InGaZnO4 (amorphous, low density, 5.24 g/cm³), In atom (bonded to 6 O; 3.83 Å from the defect) (the higher in coupling of 2 such) at an O vacancy holding one H (charge +1; as H on metal; the missing O was bonded to 2 In and 1 Zn; nearest metals In at 2.0 Å, In at 2.1 Å, Zn at 2.2 Å, Zn at 3.1 Å and Ga at 3.2 Å) by LAK on r2SCAN geometries (remark: such values missed their lab check, which had only other elements; a learned potential made the glass) -> nuclear quadrupole interaction constant C_Q(¹¹⁵In) 65 MHz